First-principles data

With ωB97X-D3(BJ), we obtain for gaseous Y(SH)3 (name: tris(sulfanyl)yttrium) an Y–S distance (center to ligand) of 2.533 Å and a S-Y-S bond angle of 120 degrees.